DFT results

compound; symmetry; functional; remark; Ga₃AlP₂As₂–In₃AlP₂As₂ mixing energy (Pm endmembers as reference) [meV atom⁻¹]
In2GaAlP2As2; Pm; PBE+D3; doubtful: it includes the strain energy of another functional's geometry; 4.520